DFT results

hcp rhodium metal in #194, +0.5% [0001] uniaxial strain by revPBE (remark: doubtful) → ⟨vF⟩ 3.679 10⁵ m/s
L12 Cu₃Ag in #221, -2% isotropic strain within the (001) plane by r²SCAN (remark: doubtful) → ⟨vF⟩ 8.822 10⁵ m/s
MoSiC₂ in #156, +2% isotropic strain within the (101̄0) plane by GGA-PBEsol → ⟨vF⟩ 3.605 10⁵ m/s, strain energy 12.45 meV atom⁻¹, ⟨σ∥⟩ (tension positive) 8.533 GPa
MgSi₃ in #187 by GGA-PBEsol (remark: doubtful) → ⟨vF⟩ 11.64 10⁵ m/s
anti-NiAs-type niobium nitride by GGA-PBEsol (remark: doubtful) → ⟨vF⟩ 4.780 10⁵ m/s
CaCuOS in #47 by PBE+U → ⟨vF⟩ 5.534 10⁵ m/s
EuHfP₂ in #166, under 1.5 GPa by r²SCAN → ⟨vF⟩ 2.296 10⁵ m/s, largest local magnetic moment (spin contribution) 6.563 μ_B
NiCu in #187 by r²SCAN → ⟨vF⟩ 3.770 10⁵ m/s
CuSb2Au in Cmmm by MS2 (remark: doubtful) → ⟨vF⟩ 12.00 10⁵ m/s
L12 Mg₃Sn by GGA-PBEsol (remark: doubtful) → ⟨vF⟩ 9.644 10⁵ m/s
AuAg2In in P3m1, +2.4% biaxial strain in the (11-20) plane by GGA-PBEsol (remark: doubtful) → ⟨vF⟩ 9.857 10⁵ m/s
TiSTe in P3m1 by rVV10 → ⟨vF⟩ 2.517 10⁵ m/s